DFT results

Compound & Symmetry & Case & Functional & Remark & Result & experiment \\
\hline
W₂VReS₈ & #25 & neutral native sulfur interstitial, supercell size: 24 atoms, reference: pure elements & LDA & doubtful: it includes the strain energy of another functional's geometry & defect formation energy 1.79 eV & - \\
Nb₅Al & #12 & substitutional cadmium impurity at the aluminum site, 1 out of 4 & optB88-vdW & - & density of states within about 0.4 eV of the Fermi level 0.943 states/eV per atom & - \\
CoNiCu₆ & #156 & - & EAM (force field) & - & elastic constant C44 37.37 GPa; Poisson's ratio (Hill average) 0.328; longitudinal speed of sound in a polycrystal 4.878 km/s; transverse speed of sound in a polycrystal 2.467 km/s; elastic Debye temperature 362.1 K & - \\
SrNi3Ge2 & P63/mmc & (10-10) surface, 10.4 Å film & r²SCAN & - & surface energy 1.66 J/m² & - \\
Sr₃Au₂Sn(110) surface & #123 & 8.0 Å thick film & PBEsol & - & mean distance to the nearest neighbour 3.212 Å; distance between the film's outermost nuclei 5.539 Å; shortest distance between two atoms 3.064 Å & - \\
TaZn₇ & #225 & substitutional mercury impurity at the zinc site (next to 12 Zn), 1 out of 28 & SG4 & - & substitution energy 0.34 eV & - \\
HfZr3Nb & P-1 & (010) surface, 21.0 Å film & r²SCAN+SOC & - & density of states within about 0.2 eV of the Fermi level 1.210 states/eV per atom & - \\
SiO₂ & #14 & substitutional germanium impurity at the silicon site (site 3 of 4), 1 out of 16 & r²SCAN & - & lattice constant a 8.832 Å; lattice constant b 7.924 Å; lattice constant c 8.833 Å; mean distance from the doped site to its 4 nearest neighbours 1.729 Å; change in volume per atom 0.329 % & - \\
La3Au2Ag3 & P31m & Cu substituting for Au, 1 in 6 & PBEsol & - & substitution energy 1.25 eV & - \\
WMo₂Se₃Te₃ & - & 2D sheet & vdW-DF-C09 & doubtful & ionization potential 5.03 eV & - \\
TiPtCoCu & P21/m & - & PBEsol & - & energy of formation -0.45 eV per atom & - \\
VPt₄ & #87 & - & MEAM (force field) & without LO-TO splitting & top optical phonon 248 cm⁻¹ & - \\
FePd₂Mn₃Ni₉ & #44 & - & PBEsol & - & density of states within about 0.4 eV of the Fermi level 1.227 states/eV per atom; spin polarisation near the Fermi level -7.74 %; largest spin moment on one atom 3.154 μB; energy of mixing from FeMnNi3 and PdMnNi3 in the Imm2 structure -8.895 meV/atom & - \\
Pd2CuIn3 & P4/mmm & - & HSE06 & - & calculated band gap 0.00 eV & - \\
Pt₂ZnSi₂ & #12 & substitutional germanium impurity at the silicon site, 8.33% Ge-doped & r²SCAN & - & lattice constant a 5.497 Å; lattice constant b 6.851 Å; lattice constant c 4.515 Å; mean distance from the doped site to its 7 nearest neighbours 2.594 Å; change in volume per atom 0.659 % & - \\
Ca₂AgAl₇ & #99 & substitutional lithium impurity at the silver site, 1 out of 4 & r²SCAN+SOC & - & density of states within about 0.4 eV of the Fermi level 0.232 states/eV per atom & - \\
CuSbTe & #198 & substitutional bromine impurity at the tellurium site, 1 out of 8 & HSE06 & - & substitution energy 0.09 eV & - \\
Hf₃AlCN & #164 & - & HSE06 & - & density of states within about 0.4 eV of the Fermi level 0.282 states/eV per atom & - \\
TaW₃Mo₂N₆ & #156 & substitutional chromium impurity at the molybdenum site (site 1 of 2), 25% Cr-doped & HSE06 & doubtful: differences from other cells or methods may come from unequal k-meshes, smearings or other settings & largest spin moment on one atom 1.980 μB & - \\
Zr₂Ti₂N₃(001) surface & #12 & 15.3 Å thick film & r²SCAN & - & surface energy 2.12 J/m² & - \\
CuAl2-type FeGe₂ & - & substitutional zirconium impurity at the iron site, 1 out of 8 & r²SCAN & - & density of states within about 0.4 eV of the Fermi level 0.390 states/eV per atom; spin polarisation near the Fermi level -9.11 %; largest spin moment on one atom 2.261 μB & - \\
Hf₂Zr₅C₃N₄ & #8 & neutral vacant zirconium site (site 3 of 5), supercell size: 42 atoms, reference: pure elements & PBEsol & - & defect formation energy 4.04 eV & - \\
TaPt₂S₃Se₃ & #8 & - & r²SCAN+D3(BJ) & - & energy of formation -0.62 eV per atom & - \\
FeVO₄ & #74 & substitutional fluorine impurity at the oxygen site (next to 1 V), 1 out of 16 & HSE06 & doubtful: the cell isn't fully relaxed & calculated widest gap near the Fermi level 2.641 eV; calculated gap between filled and empty levels 2.641 eV; net spin moment of the cell 1 μB; largest spin moment on one atom 4.167 μB & undoped FeVO4 (phase I, P-1): band gap = 2.1 eV \\